Computed values

Crystal, Symmetry, Theory, Result, measured
SRO (SrRuO3), "R-3c, #167", PBEsol, ρ(300 K) 54.0 μΩ·cm, "SrRuO3 (GdFeO3-type orthorhombic perovskite, Pnma): resistivity = 200 μΩ cm (single crystal, 300 K, approximate)"
Cd2ZnPuO6, "R3, #146", HSE06, calculated minimum direct band gap 2.59 eV, -